Computed values

| Compound | Symmetry | System | Theory | Remark | Result |
|---|---|---|---|---|---|
| LaYSeS | R3m, rhombohedral | - | HSE | - | N(E) within ~0.4 eV of EF 0.360 states/eV per atom |
| CoAg | P3m1 | (11-20) surface, 6.7 Å film | HSE12 | doubtful: the cells may be in different spin or electronic states, so their differences needn't come from the stated change | E_vac − EF 3.96 eV |